Computed values

1. reduced-density amorphous InGaZnO$_{4}$ (ρ = 5.53 g cm⁻³), O atom (bonded to 1 In and 2 Ga; 3.02 Å from the defect) at an O vacancy (charge +2; the missing O was bonded to 2 In, 1 Ga and 1 Zn; nearest metals Zn at 2.2 Å, In at 2.5 Å, In at 2.6 Å, Ga at 3.0 Å and Ga at 3.3 Å): r²SCAN (remark: not checked against measurements; a learned potential made the glass; includes a lasting rearrangement of the glass; without the cell's charged background, about 0.2 eV higher per unit of positive charge; with the core hole its sign may differ) initial-state oxygen 1s core-electron binding energy minus its mean value in the film without defects 0.54 eV, initial-state chemical shift of the O 1s XPS binding energy from the same atom's defect-free value 0.06 eV